First-principles data

A (101̄0)-oriented surface of NbMoCo₄ [P3̄m1, #164] (12.1 Å thick film) was studied in DFT-HSE06, where its density of states within about 0.2 eV of the Fermi energy equals 0.386 states/eV per atom, its spin polarisation of the electronic states near the Fermi level equals 17.79 % and its highest spin moment of any atom equals 2.174 μB.
Within DFT-r2SCAN, an Ag-for-Au substitution (Ag_Au) (8-fold site) in MgAu₆ [P4/mmm, #123] (sublattice concentration 1/24) is found to have a density of states within about 0.4 eV of the Fermi energy of 0.265 states/eV per atom.
Within BEEF-vdW, the (010) surface of MgAgCl3 [P21/m] (13.0 Å film) is found to have an E_vac − E_VBM of 6.88 eV.
Within SOGGA11, a Hf-for-Sc substitution (Hf_Sc) in MgSc₂Al₉ [P4/mmm, #123] (sublattice concentration 1/8) is found to have a density of states within about 0.4 eV of the Fermi energy of 0.382 states/eV per atom.
Within DFT-PBEsol, ZrTi₄Co [P4/mmm, #123] is found to have a transverse sound velocity vt of the polycrystalline aggregate of 2.861 km s⁻¹ and an elastic-constant Debye temperature TD of 378.0 K.
Substitutional Ir (Ir_Ti) in hcp Ti (sublattice concentration 1/36) was studied in DFT-PBEsol, where its density of states within about 0.4 eV of the Fermi energy equals 1.330 states/eV per atom.
Within DFT-PBEsol, a neutral N vacancy defect (v_N) (next to 6 Nb) in Nb₅WC₂N₄ [Imm2, #44] (24-atom cell, chemical potentials of the pure elements) is found to have an energy of formation of 4.15 eV.
A Zn-for-Cd substitution (Zn_Cd) (next to 1 S and 3 Se) in MgCd₅S₂Se₄ [R3, #146] (sublattice concentration 1/10) was studied in DFT-r2SCAN, where its substitution energy E_sub equals -0.17 eV.